Computed values

crystal & case & method & result \\
\hline
fourth transition state in the aqueous cleavage of the Si-O bond of SiF3-OSi(OSiH3)3 (a cluster model of SiO2) by water (helped by H3PO4) & 3 further explicit waters, etchant at 1 mol/L, associative path; at this point: Si-O breaks & B3LYP-D4/C-PCM & Si–O distance to the leaving group 2.194 Å; unsigned wavenumber of the imaginary mode 125 cm⁻¹ \\
second intermediate in the aqueous cleavage of the Si-O bond of Si(OH)3-OSn(OH)3 (a cluster model of a silicate of Sn) by water & 3 further explicit waters, in pure water, associative path; at this point: adduct & B3LYP-D4/C-PCM & Si–O distance to the leaving group 1.871 Å \\
second transition state in the aqueous cleavage of the Si-O bond of Si(OH)3-OPO(OH)2 (a cluster model of phosphosilicate glass) by water (helped by NH3) & 3 further explicit waters, etchant at 1 mol/L, associative path; at this point: Si-O breaks & B3LYP-D4/C-PCM & Si–O distance to the leaving group 2.297 Å; unsigned wavenumber of the imaginary mode 134 cm⁻¹ \\
transition state 3 of the SiF$_3$-OSiH$_3$ + H$_2$F$_3$⁻ reaction in water (Si–O scission pathway, cluster model of SiO$_2$) & 3 further explicit waters, etchant at 1 mol/L, associative path; at this point: Si-O breaks & B3LYP-D4/C-PCM & Si–O distance to the leaving group 3.066 Å; unsigned wavenumber of the imaginary mode 53 cm⁻¹ \\
third transition state for Si–O bond cleavage in Si(OH)$_2$F-OSiH$_3$ (SiO$_2$ cluster model) by H$_3$PO$_4$ in water & 6 further explicit waters, etchant at 1 mol/L, associative path; at this point: Si-O breaks & B3LYP-D4/C-PCM & Si–O distance to the leaving group 2.312 Å; unsigned wavenumber of the imaginary mode 131 cm⁻¹ \\
the fourth transition state in the aqueous cleavage of the Si-O bond of SiF3-OSi(OH)3 (a cluster model of SiO2) by OH⁻ & 6 further explicit waters, etchant at 1 mol/L, associative path; at this point: 2 H transfers & B3LYP-D4/C-PCM & Si–O distance to the leaving group 1.727 Å; unsigned wavenumber of the imaginary mode 747 cm⁻¹ \\
aqueous-phase Si(C$_6$H$_5$)(OH)$_2$-OSiH$_3$ & bond at the dash intact, prior to any attack & B3LYP-D4/C-PCM & Si–O distance to the leaving group 1.632 Å \\
second transition state in the aqueous cleavage of the Si-O bond of Si(OSi(OH)3)F2-OSi(OH)3 (a cluster model of SiO2) by water (helped by H3PO4) & 3 further explicit waters, etchant at 1 mol/L, associative path; at this point: H transfer & B3LYP-D4/C-PCM & Si–O distance to the leaving group 1.706 Å; unsigned wavenumber of the imaginary mode 533 cm⁻¹ \\
second transition state in the aqueous cleavage of the Si-O bond of SiF-O at a corner of the prism Si6O9, on the edge between its two triangles, whose other corners bear H (a cluster model of SiO2) by acid hydrolysis with H3O⁺ & 3 further explicit waters, etchant at 1 mol/L, associative path; at this point: Si-O forms & B3LYP-D4/C-PCM & Si–O distance to the leaving group 1.651 Å; unsigned wavenumber of the imaginary mode 59 cm⁻¹; length of the forming Si–O bond 2.927 Å; entering group–reaction centre–leaving group angle 179 deg \\
fourth transition state in the aqueous cleavage of the Si-O bond of SiF3-OHf(OH)3 (a cluster model of a silicate of Hf) by HF with H3O⁺ & 3 further explicit waters, etchant at 1 mol/L, its parts already together, associative path; at this point: Si-O breaks and H transfer & B3LYP-D4/C-PCM & Si–O distance to the leaving group 2.695 Å; unsigned wavenumber of the imaginary mode 56 cm⁻¹ \\
the second transition state in the aqueous cleavage of the Si-O bond of Si(OH)2F-OSi(OH)3 (a cluster model of SiO2) by water & 4 further explicit waters, in pure water, associative path; at this point: H transfer & B3LYP-D4/C-PCM & Si–O distance to the leaving group 1.660 Å; unsigned wavenumber of the imaginary mode 416 cm⁻¹ \\
second transition state in the aqueous cleavage of the Si-O bond of Si(OH)3-OSi(NH2)3 (a cluster model of silicon oxynitride) by HF with H3O⁺ & 3 further explicit waters, etchant at 1 mol/L, its parts already together, associative path; at this point: Si-O breaks and H transfer & B3LYP-D4/C-PCM & Si–O distance to the leaving group 2.102 Å; unsigned wavenumber of the imaginary mode 500 cm⁻¹ \\
the product complex of the gas-phase ligand exchange TaH(CH3O)4 + SiH4 → TaH2(CH3O)3 + SiH3OCH3 & singlet & ωB97X-D3(BJ) & distance between the Si and O atoms that become bonded in the reaction 1.69 Å; Mayer bond order of the new Si–O bond made by the reaction 0.89 \\
second transition state in the aqueous cleavage of the Si-O bond of Si(OH)3-OH by water & 6 further explicit waters, in pure water, associative path; at this point: 2 H transfers & B3LYP-D4/C-PCM & Si–O distance to the leaving group 1.775 Å; unsigned wavenumber of the imaginary mode 625 cm⁻¹ \\
the first intermediate in the aqueous cleavage of the Si-O bond of Si(OH)F2-OH by H2PO4⁻ & 3 further explicit waters, etchant at 1 mol/L, associative path; at this point: adduct & B3LYP-D4/C-PCM & Si–O distance to the leaving group 1.679 Å \\
the fourth transition state in the aqueous cleavage of the Si-O bond of Si(OSiH3)3-OH (a cluster model of SiO2) by NH3 & 3 further explicit waters, etchant at 1 mol/L, associative path; at this point: Si-O breaks & B3LYP-D4/C-PCM & Si–O distance to the leaving group 2.218 Å \\